formula; space group; system; theory; remark; electron band mass [m_0]
monoclinic Zn3AgKS3O; Cm, No. 8; -; PBEsol; -; 0.23
SbVO4; I41/amd; -; HSE06; -; 0.90
hexagonal Cu2GaScO4; P-6m2, No. 187; 2 + 2 superlattice; r²SCAN; -; 0.60
Cd4SSeTe2; I-42m; -; TASK; -; 0.15
Ga7NAs6; R3; -; r²SCAN; -; 0.05
monoclinic Al2Se2S; Cm, No. 8; -; PBEsol+D3; doubtful; 0.38
orthorhombic PdCa2O4; Cmmm, No. 65; -; SCAN+rVV10; -; 1.26
monoclinic Zn4Be2Se2Te3S; Cm, No. 8; -; PBEsol; -; 0.14
tetragonal Zn4BeSe5; I-4, No. 82; -; PBEsol; -; 0.12
monoclinic ScYLa2O8; Cm, No. 8; -; r2SCAN+D3(BJ); doubtful; 2.10
rhombohedral AgCaBaNaBr6; R3, No. 146; -; r2SCAN+D3(BJ)-ATM; -; 0.40
CaAl2O4; P6322; -; PBEsol; -; 0.44